Computed values

[r2SCAN+rVV10, for the best-conducting or the mean polarisation] Mn2LuPbTe8 [#156] (remark: above a zero of ε1 at 0.35 eV that is too damped to count): energy ħω_pl of the lowest plasma resonance (highest-conductivity or mean polarisation) = 16.11 eV